Computed values

Ni₂VSi (Pmm2, #25); DFT (PBE); density: 6.990 g/cm³; mean distance to the nearest neighbour: 2.446 Å; lattice constant a: 2.602 Å; lattice constant b: 3.440 Å; lattice constant c: 5.212 Å; mean distance from the V site to its 10 nearest neighbours: 2.563 Å
SnTi₂O₆ (C222, #21); DFT (PBE); density: 2.677 g/cm³; mean distance to the nearest neighbour: 1.832 Å; lattice constant a: 5.786 Å; lattice constant b: 10.32 Å; lattice constant c: 6.448 Å; mean distance from the Sn site to its 4 nearest neighbours: 1.953 Å